DFT results

orthorhombic Ca3TaN3 in Cmcm (at 600 K) was studied in r²SCAN, where its lattice contribution to the thermal conductivity parallel to a equals 2.4 W m⁻¹ K⁻¹, its LTC along the b-axis equals 2.8 W m⁻¹ K⁻¹ and its lattice thermal conductivity along the c axis equals 3.2 W m⁻¹ K⁻¹. MoSeS in P-3m1 (at 600 K) was studied in r2SCAN+rVV10, where its lattice contribution to the thermal conductivity parallel to a equals 32 W m⁻¹ K⁻¹, its LTC along the b-axis equals 32 W m⁻¹ K⁻¹ and its lattice thermal conductivity along the c axis equals 1.3 W m⁻¹ K⁻¹.